Simulation summary

Formula, Symmetry, Method, Result
SrY2Si6, P6/mmm, DFT-r2SCAN, optical reflectivity R at 450 nm 61 %; optical reflectivity R at 550 nm 67 %; optical reflectivity R at 633 nm 71 %; optical reflectivity R at 650 nm 72 %
Ni9Zn2Ge, P4/mmm, DFT-r2SCAN, DOS at the Fermi level 0.61 per eV per atom
TiTa6W5, Immm, DFT-r2SCAN, CIELAB lightness L* 75; CIELAB a* 3; b* value 1; C*ab 3
CsNpBr6, P-31c, r2SCAN+U, energy above hull (E_hull) 84 meV/atom; mass per unit volume 4.20 g/cm^3
Sc2HfGaC, P4/mmm, DFT-r2SCAN, DOS at the Fermi level (SOC included) 0.36 per eV per atom
Mo4InGaC2, P-6m2, DFT-r2SCAN, optical reflectivity R at 450 nm 48 %; optical reflectivity R at 550 nm 41 %; optical reflectivity R at 633 nm 51 %; optical reflectivity R at 650 nm 54 %
Sc3SbN2, P63/mmc, DFT-r2SCAN, Drude plasma frequency 4.83 eV; Fermi velocity vF (rms) 5.79 ×10⁵ m/s; electrical resistivity times electron MFP 13.5 ×10⁻¹⁶ Ω m²; smallest principal plasma frequency 3.22 eV; plasma frequency along the direction where it is highest 5.46 eV; best-axis ρλ 11.3 ×10⁻¹⁶ Ω m²
Ba3Pt2Sb4, C2/m, r2SCAN+rVV10, orbital-resolved DOS at EF for Ba 5d (eV⁻¹ per Ba atom) 0.30; orbital-resolved DOS at EF for Pt 5d (eV⁻¹ per Pt atom) 0.27; orbital-resolved DOS at EF for Sb 5s (eV⁻¹ per Sb atom) 0.018; orbital-resolved DOS at EF for Sb 5p (eV⁻¹ per Sb atom) 0.36
RbGd2CuSe4, Cmcm, r2SCAN+rVV10, NN Cu–Se separation 2.45 Å; NN Gd–Se separation 2.84 Å; NN Rb–Se separation 3.29 Å
KAgFe2Br8, P-3, r2SCAN+U+rVV10, largest local spin moment inside an integration sphere 3.86 Bohr magnetons
NaLi3Th2Se6, C2/m, DFT-HSE06, calculated smallest direct gap 2.35 eV; calculated electronic band gap Eg with SOC included 2.17 eV; calculated min. direct gap (incl. SOC) 2.34 eV
Rb3K2InBr6, C2/m, r2SCAN+rVV10, "bulk-to-shear modulus ratio 2.30; longitudinal wave velocity 2.82 km s⁻¹; transverse acoustic velocity 1.48 km s⁻¹; mean sound velocity vm 1.66 km s⁻¹; Debye temperature 147 K; κL,min 0.29 W m⁻¹ K⁻¹"